Computed values

Task: estimate the B3LYP-D4/C-PCM result for the third intermediate in the aqueous cleavage of the Si-H bond of Si(GeH3)F2-H (a cluster model of SiGe) by F⁻ (3 further explicit waters, etchant at 1 mol/L, associative path; at this point: adduct).
Answer: Si–H_LG distance (LG: leaving group) 1.497 Å, Si–O distance to the incoming group 2.063 Å and angle subtended at the central atom by the added group and the leaving group 85 degrees

Q: What does ωB97X-D3(BJ) give for gaseous SiH(vinyl) (name: hydrido(vinyl)silicon)?
A: The distance between the central Si atom and a coordinating H atom is 1.524 Å, the distance between the central Si atom and a coordinating C atom is 1.871 Å and the C–Si–H interatomic angle is 97 degrees.

Task: estimate the B3LYP-D4/C-PCM result for the first transition state in the aqueous cleavage of the Si-H bond of Si(SiH3)(SnH3)(OH)-H (a cluster model of SiGeSn) by OH⁻ (3 further explicit waters, etchant at 1 mol/L, associative path; at this point: Si-O forms).
Answer: Si–H_LG distance (LG: leaving group) 1.508 Å, abs(ν_imag) 94 1/cm, forming Si–O bond distance 2.483 Å and angle between the forming bond and the leaving-group bond 175 degrees

Q: What does ωB97X-D3(BJ) give for the reactant complex of the gas-phase oxidative addition Mo(CH2CHCH2)Cp(CO) + SiH2Cl2 → MoH(CH2CHCH2)(SiHCl2)Cp(CO) (total electron spin 0)?
A: The d(Si–H) for the bond broken by the reaction is 1.47 Å, the Mayer bond order of the Si–H bond broken in the reaction is 0.94, the separation of the molybdenum and silicon atoms between which the reaction forms a bond is 3.42 Å, the MBO of the Mo–Si bond that forms in the reaction is 0.08, the separation of the molybdenum and hydrogen atoms between which the reaction forms a bond is 3.50 Å and the MBO of the Mo–H bond that forms in the reaction is 0.00.

Task: estimate the ωB97X-D3(BJ) result for the transition state of the gas-phase ligand exchange MoH2Cp2 + SiH3N(CH3)2 → MoH(N(CH3)2)Cp2 + SiH4 (on the S = 0 spin surface).
Answer: forming Si–H bond length 1.62 Å and forming-bond Si-H Mayer BO 0.67

Task: estimate the ωB97X-D3(BJ) result for the gas-phase addition MoO2(acac)2 + SiH4 → MoH(O)(SiH3O)(acac)2 (acac: acetylacetonate).
Answer: Si–H distance in the product (broken bond) 4.30 Å, Si–H Mayer bond order in the product (broken bond) 0.00, r(Mo–H) for the bond formed in the product 1.64 Å, Mayer bond index for the Mo-H bond formed in the product 0.95, r(Si–O) for the bond formed in the product 1.63 Å and Mayer bond index for the Si-O bond formed in the product 1.12

Task: estimate the B3LYP-D4/C-PCM result for the second intermediate in the aqueous cleavage of the Si-H bond of Si(SiH3)(NH2)(OH)-H (a cluster model of silicon with nitrogen) by HF2⁻ (3 further explicit waters, etchant at 1 mol/L, associative path; at this point: adduct).
Answer: Si–H_LG distance (LG: leaving group) 1.520 Å, Si–F distance to the incoming group 1.751 Å and angle subtended at the central atom by the added group and the leaving group 171 degrees

Q: What does B3LYP-D4/C-PCM give for the intermediate in the aqueous cleavage of the Si-H bond of SiH2(GeH3)-H (a cluster model of SiGe) by HF2⁻ (3 further explicit waters, etchant at 1 mol/L, associative path; at this point: adduct)?
A: The Si–H_LG distance (LG: leaving group) is 1.486 Å, the Si–F distance to the incoming group is 1.934 Å and the angle subtended at the central atom by the added group and the leaving group is 86 degrees.